Simulation summary

According to r2SCAN on HSE06 geometries, a defect pair of hafnium-site silicon and hafnium-site tungsten (Si_Hf–W_Hf) in m-hafnium oxide (charge -2, spin 1, about C1 symmetry, nucleus: O with 3 Hf at 2.04 to 2.15 Å, 2.76 Å from the atom with the most spin) (remark: may be spin-contaminated; in a test radical the isotropic part was over 25% off the all-electron value) has a ¹⁷O isotropic hyperfine coupling constant of -20.8 MHz and a ¹⁷O anisotropic hfi parameter (A∥ − a)/2 of -2.61 MHz.